Calculated properties

## La(BH₄)₃ in Fm-3c
DFT-r2SCAN results
atomic volume: 12.4 Å³/atom